Calculated properties

monoclinic ordered La3AsSe1.5S0.5 (space group C2) (on the lattice of La6P2Se3S) was studied in r2SCAN-L, where its DOS near EF (about ±0.4 eV) equals 0.490 states/eV per atom.

trigonal GaAl5N3As3 (space group P3m1) was studied in WC, where its DOS near EF (about ±0.4 eV) equals 0.098 states/eV per atom.

monoclinic yttrium aluminum hafnium nitride (YAlHfN2) (space group C2/m) was studied in HSEsol, where its DOS near EF (about ±0.4 eV) equals 0.332 states/eV per atom.

In experiments on unstrained PtMn (P4/mmm), the ordered moment is 4.3 μB (for Mn, neutron diffraction). L10 PtMn (-0.8% uniaxial strain along [001]) was studied in LDA (VWN) (remark: doubtful: the run may have ended in a false, metastable or unconverged electronic or spin state), where its DOS near EF (about ±0.4 eV) equals 0.625 states/eV per atom and its largest single-site spin moment (m_max) equals 3.566 μB.

Within DFT (PBEsol), orthorhombic barium thallium telluride (BaTl2Te4) (space group Cccm) is found to have a DOS near EF (about ±0.4 eV) of 0.171 states/eV per atom.

Within HSE06 hybrid DFT, CoV (space group P4/mmm) is found to have a DOS near EF (about ±0.4 eV) of 0.844 states/eV per atom.

orthorhombic ordered In0.5Ga1.5PBi (space group Amm2) was studied in HSE06 hybrid DFT, where its DOS near EF (about ±0.4 eV) equals 0.044 states/eV per atom.

Ba2NiGe (space group Cm) was studied in BEEF-vdW, where its DOS near EF (about ±0.4 eV) equals 0.836 states/eV per atom.